Computed values

Ti2In5 in P4/mbm, Cd substituting for In (site 2 of 2), 1 in 20 by r2SCAN+rVV10 → DOS within ~0.4 eV of E_F 0.645 states/eV per atom
CoNbGe2 (100) surface in No. 129, 7.4 Å film by DFT (r2SCAN) → vacuum work function 4.51 eV
orthorhombic La2CoO4, P on the O site (P_O) (6-fold site), 1 in 16 by DFT-PBEsol (remark: doubtful) → net spin magnetic moment per cell 6.523 Bohr magnetons
Ti4InSnC2 (11-20) surface in No. 187, 7.8 Å film by DFT (LDA) → computed band gap 0.00 eV
TiNb2WC2 in Pm by hybrid DFT (HSE06) → DOS within ~0.4 eV of E_F 0.307 states/eV per atom
SrCa4S5 (110) surface in No. 12, 11.4 Å film by hybrid DFT (HSE06) → computed band gap 2.91 eV
Ti4C3O in No. 166, neutral N in an interstitial position (N_i), 32-atom cell by DFT-PBEsol → DOS within ~0.4 eV of E_F 0.317 states/eV per atom
Zr4NiBi2 in I4/mcm, (101) surface, 9.2 Å film by hybrid DFT (HSE06) (remark: doubtful: it includes the strain energy of another functional's geometry) → specific surface energy 1.42 J m-2